DFT results

CuAu-ordered GaAlAs2 in P-4m2, Ru on Ga's site, an ordered alloy | HSE06 | closest ruthenium–arsenic distance, charge state -2: 2.44 angstrom | distance of the Ru atom from the lattice site, charge -2: 0.01 angstrom
zinc-blende AlAs in F-43m, Ru on Al's site | HSE06 | closest ruthenium–arsenic distance, charge state +1: 2.38 angstrom | distance of the Ru atom from the lattice site, charge +1: 0.06 angstrom | closest ruthenium–arsenic distance, charge state 0: 2.39 angstrom | distance of the Ru atom from the lattice site, charge 0: 0.07 angstrom | closest ruthenium–arsenic distance, charge state -1: 2.40 angstrom | distance of the Ru atom from the lattice site, charge -1: 0.02 angstrom
cubic BAs in F-43m, Ru on B's site | HSE06 | closest ruthenium–arsenic distance, charge state -1: 2.23 angstrom | distance of the Ru atom from the lattice site, charge -1: 0.35 angstrom
zinc-blende GaAs in F-43m, Ru on Ga's site | DD-RSH-CAM | closest ruthenium–arsenic distance, charge state +1: 2.36 angstrom | distance of the Ru atom from the lattice site, charge +1: 0.09 angstrom | closest ruthenium–arsenic distance, charge state 0: 2.37 angstrom | distance of the Ru atom from the lattice site, charge 0: 0.06 angstrom | closest ruthenium–arsenic distance, charge state -1: 2.34 angstrom | distance of the Ru atom from the lattice site, charge -1: 0.27 angstrom